Computed values

We ran r²SCAN+rVV10 on CsK(OH)2·4H2O (#99) and found that its volumetric mass density is 2.65 g/cm³, its energy above the convex hull of competing phases is 3 meV per atom and its atomization energy per atom is 3.60 eV per atom.